Computed values

The point defect Ru_Rh (next to 12 Rh) in YRh7 (space group #225) (on 1 of 28 sublattice sites) was studied in SOGGA, where its substitution energy equals 0.04 eV.
S substituting for O in Cs2OsO2F4 (space group I4/mmm) (1 in 8) was studied in r²SCAN, where its lattice constant a equals 6.659 Å, its lattice constant c equals 8.520 Å, its mean distance from the doped site to its nearest neighbour equals 2.157 Å and its change in volume per atom equals 1.272 %.
The neutral point defect V_As (site 1 of 5) in InAl5PAs5 (space group #1) (simulation box of 36 atoms) was studied in PBE0, where its calculated widest gap near the Fermi level equals 0.984 eV, its net spin moment of the cell equals 1 μB and its largest spin moment on one atom equals 0.079 μB.
Within PBEsol, a sheet of AsS2 is found to have a lattice constant a of 3.890 Å, a lattice constant b of 14.11 Å and a height between the outermost atoms of 2.822 Å.
Within r²SCAN, the (110) surface of ZrRhAs (space group F-43m) (8.5 Å film) is found to have a mean distance to the nearest neighbour of 2.552 Å, a distance between the film's outermost nuclei of 6.524 Å and a shortest distance between two atoms of 2.500 Å.
Within r²SCAN, the point defect Cd_In in U2Pt2In (space group #127) (with 25% cadmium) (remark: not the ground state) is found to have a density of states within about 0.4 eV of the Fermi level of 1.230 states/eV per atom, a spin polarisation near the Fermi level of 50.68 %, a net spin moment of the cell of 20.23 μB and a largest spin moment on one atom of 2.362 μB.
Co8ZnCdSi6 (space group #146) was studied in r²SCAN, where its density of states within about 0.4 eV of the Fermi level equals 0.410 states/eV per atom, its spin polarisation near the Fermi level equals -31.98 % and its largest spin moment on one atom equals 0.704 μB.
Within PET-OMat-S (machine-learned potential), Zr4CN3(110) surface (space group #123) (4.6 Å thin film) is found to have a surface energy of 1.34 J/m².